{"compound": "CsCrTeO6", "space_group": "P312, trigonal", "system": "P = 5 GPa", "method": "r²SCAN", "largest spin moment on one atom [μB]": 1.171}